Ce2ZrO6 in I4/mmm
functional: DFT-PBE
density: 6.761 g/cm³
mean distance to the nearest neighbour: 2.299 Å
lattice constant a: 3.775 Å
lattice constant c: 16.11 Å
shortest distance from Zr to another atom: 2.265 Å